CaIrIn4 (Pmma) by r2SCAN → reflectance (450 nm) 61 %, reflectance (550 nm) 62 %, reflectance (633 nm) 61 %, reflectance (650 nm) 61 %
CuTe3 (R-3m, #166) by r2SCAN+rVV10 → reflectance (450 nm) 87 %, reflectance (550 nm) 88 %, reflectance (633 nm) 88 %, reflectance (650 nm) 88 %
CaAuZnAl2 (I4mm, #107) by r2SCAN → reflectance (450 nm) 58 %, reflectance (550 nm) 61 %, reflectance (633 nm) 60 %, reflectance (650 nm) 60 %
Hf2Ga2Al (Fdd2, #43) by r2SCAN → reflectance (450 nm) 47 %, reflectance (550 nm) 50 %, reflectance (633 nm) 52 %, reflectance (650 nm) 52 %
YbGa2Al2 (I4/mmm, #139) by r2SCAN → reflectance (450 nm) 59 %, reflectance (550 nm) 54 %, reflectance (633 nm) 53 %, reflectance (650 nm) 53 %
YNiCuGa2 (I-4m2) by r2SCAN → reflectance (450 nm) 41 %, reflectance (550 nm) 49 %, reflectance (633 nm) 54 %, reflectance (650 nm) 58 %
Y3Cu4Si2 (C2/m, #12) by r2SCAN → reflectance (450 nm) 34 %, reflectance (550 nm) 56 %, reflectance (633 nm) 62 %, reflectance (650 nm) 64 %
CoFeS4 (P2/m) by r2SCAN → reflectance (450 nm) 43 %, reflectance (550 nm) 40 %, reflectance (633 nm) 38 %, reflectance (650 nm) 38 %
ScPt2Si (Cmcm, #63) by r2SCAN → reflectance (450 nm) 53 %, reflectance (550 nm) 50 %, reflectance (633 nm) 47 %, reflectance (650 nm) 46 %
SrPdScSe3 (Cmcm, #63) by r2SCAN → reflectance (450 nm) 28 %, reflectance (550 nm) 35 %, reflectance (633 nm) 29 %, reflectance (650 nm) 28 %
Sr3Pd6In2 (Im-3m, #229) by r2SCAN → reflectance (450 nm) 43 %, reflectance (550 nm) 49 %, reflectance (633 nm) 58 %, reflectance (650 nm) 58 %
BaCa4Zn (P4/mmm) by r2SCAN → reflectance (450 nm) 52 %, reflectance (550 nm) 63 %, reflectance (633 nm) 68 %, reflectance (650 nm) 69 %
Ti6IrN (P-1, #2) by r2SCAN → reflectance (450 nm) 53 %, reflectance (550 nm) 55 %, reflectance (633 nm) 56 %, reflectance (650 nm) 56 %
Ni12Sn3As (P4/mmm, #123) by r2SCAN → reflectance (450 nm) 50 %, reflectance (550 nm) 63 %, reflectance (633 nm) 69 %, reflectance (650 nm) 70 %
Ti2AgAu (P4mm) by r2SCAN → reflectance (450 nm) 46 %, reflectance (550 nm) 61 %, reflectance (633 nm) 62 %, reflectance (650 nm) 63 %
Hf4ZnC2N (R-3m, #166) by r2SCAN → reflectance (450 nm) 49 %, reflectance (550 nm) 45 %, reflectance (633 nm) 45 %, reflectance (650 nm) 45 %
Th2CoB10 (Pbam) by r2SCAN → reflectance (450 nm) 37 %, reflectance (550 nm) 36 %, reflectance (633 nm) 37 %, reflectance (650 nm) 38 %
YMgRh2Si2 (P-3m1, #164) by r2SCAN → reflectance (450 nm) 42 %, reflectance (550 nm) 52 %, reflectance (633 nm) 43 %, reflectance (650 nm) 44 %
ScRuSn (Cmcm, #63) by r2SCAN → reflectance (450 nm) 51 %, reflectance (550 nm) 51 %, reflectance (633 nm) 50 %, reflectance (650 nm) 50 %
La2Rh2Pd4B (P4/mmm, #123) by r2SCAN → reflectance (450 nm) 49 %, reflectance (550 nm) 55 %, reflectance (633 nm) 54 %, reflectance (650 nm) 54 %
Hf2ZrMn (P4/mmm, #123) by r2SCAN → reflectance (450 nm) 52 %, reflectance (550 nm) 51 %, reflectance (633 nm) 58 %, reflectance (650 nm) 60 %
Ce5Fe2B6 (R-3m, #166) by r2SCAN → reflectance (450 nm) 52 %, reflectance (550 nm) 51 %, reflectance (633 nm) 52 %, reflectance (650 nm) 52 %
Zr3AuP (Cmcm, #63) by r2SCAN → reflectance (450 nm) 42 %, reflectance (550 nm) 50 %, reflectance (633 nm) 58 %, reflectance (650 nm) 59 %
Ti2Ru5GeB2 (P4/mbm, #127) by r2SCAN → reflectance (450 nm) 52 %, reflectance (550 nm) 54 %, reflectance (633 nm) 55 %, reflectance (650 nm) 55 %